Calculated properties

Crystal & Space group & Method & Optimally tuned short-range exact-exchange fraction [%] & Wannier function spread (tuning orbital) [Å²] \\
\hline
CuAlTe2 & I-42d & an optimally tuned hybrid (PBE-based) & 25.9 & 5.15 \\